gas-phase dissociative electron attachment e⁻ + GaMe3(NHMe2) → GaMe2(NHMe2) + CH3⁻ by CCSD(T)//ωB97X-D3(BJ) (remark: not checked against measurements) => thermodynamic threshold energy at 0 K 3.34 eV
loss of H⁻ from MnH(CO)4 on gas-phase electron attachment to leave neutral Mn(CO)4 by CCSD(T)//ωB97X-D3(BJ) (remark: not checked against measurements; some of this molecule's thresholds have a large triples correction; a ground state's spin is unsure) => thermodynamic threshold energy at 0 K 2.27 eV
gas-phase dissociative electron attachment e⁻ + Te(tBu)Cl → TeCl⁻ + tBu by PBE0-D3(BJ)//ωB97X-D3(BJ) (remark: not checked against measurements) => thermodynamic threshold energy at 0 K -0.27 eV
gas-phase ion-pair formation e⁻ + Pt(OH)(Me-amd) → Pt(OH)⁻ + Me-amd⁺ (rearranged) + e⁻, Me-amd: N,N'-dimethylacetamidinato by r²SCAN-D4//ωB97X-D3(BJ) (remark: not checked against measurements) => thermodynamic threshold energy at 0 K 10.33 eV
the gas-phase ion-pair formation e⁻ + Hf(iPr)(NMe2)3 → Hf(NMe2)3⁺ + iPr⁻ + e⁻ by ωB97M-V//ωB97X-D3(BJ) (remark: not checked against measurements) => thermodynamic threshold energy at 0 K 8.64 eV
loss of F⁻ from WF5(NiPr2) on gas-phase electron attachment to leave neutral WF4(NiPr2) by PBE0-D3(BJ)//ωB97X-D3(BJ) (remark: not checked against measurements) => thermodynamic threshold energy at 0 K 1.12 eV
gas-phase dissociative ionization e⁻ + YEt2(NH2) → YEt(NH2) + C2H5⁺ + 2 e⁻ by B2GP-PLYP-D3(BJ)//ωB97X-D3(BJ) (remark: not checked against measurements) => thermodynamic threshold energy at 0 K 10.76 eV
gas-phase dissociative ionization e⁻ + AlMe2(CH2Ph) → AlMe2⁺ + CH2Ph + 2 e⁻ by CCSD(T)//ωB97X-D3(BJ) (remark: not checked against measurements) => thermodynamic threshold energy at 0 K 9.27 eV
Cl⁺ + ScCl2(thf) + 2 e⁻ channel of gas-phase electron-impact ionization of ScCl3(thf), thf: tetrahydrofuran by B2GP-PLYP-D3(BJ)//ωB97X-D3(BJ) (remark: not checked against measurements) => thermodynamic threshold energy at 0 K 18.26 eV
the gas-phase dissociative ionization e⁻ + BBr3(PMe3) → BBr2(PMe3) + Br⁺ + 2 e⁻ by CCSD(T)//ωB97X-D3(BJ) (remark: not checked against measurements) => thermodynamic threshold energy at 0 K 15.57 eV
gas-phase ion-pair formation e⁻ + ZrF(NMe2) → ZrF⁻ + NMe2⁺ (rearranged) + e⁻ by B2GP-PLYP-D3(BJ)//ωB97X-D3(BJ) (remark: not checked against measurements; a ground state's spin is unsure; spin-contaminated) => thermodynamic threshold energy at 0 K 8.93 eV
gas-phase dissociative ionization e⁻ + VCl3(OtBu) → VCl2(OtBu) + Cl⁺ + 2 e⁻ by PBE0-D3(BJ)//ωB97X-D3(BJ) (remark: not checked against measurements) => thermodynamic threshold energy at 0 K 16.09 eV
gas-phase dissociative ionization e⁻ + TiH(vinyl)3 → Ti(vinyl)3⁺ + H + 2 e⁻ by B2GP-PLYP-D3(BJ)//ωB97X-D3(BJ) (remark: not checked against measurements) => thermodynamic threshold energy at 0 K 8.55 eV
gas-phase dissociative electron attachment e⁻ + CoCp(C2Me2)(CO) → Co(C2Me2)(CO)⁻ + Cp, C2Me2: 2-butyne by r²SCAN-D4//ωB97X-D3(BJ) (remark: not checked against measurements; the double hybrid and the other functionals disagree; a ground state's spin is unsure) => thermodynamic threshold energy at 0 K 2.21 eV
gas-phase dissociative ionization e⁻ + Ni(NMe2)2 → Ni(NMe2) + NMe2⁺ (rearranged) + 2 e⁻ by PBE0-D3(BJ)//ωB97X-D3(BJ) (remark: not checked against measurements; a ground state's spin is unsure) => thermodynamic threshold energy at 0 K 8.78 eV
the gas-phase dissociative ionization e⁻ + TiF4(C2H4) → TiF4 + C2H4⁺ + 2 e⁻ by CCSD(T)//ωB97X-D3(BJ) (remark: not checked against measurements; some of this molecule's thresholds have a large triples correction) => thermodynamic threshold energy at 0 K 10.63 eV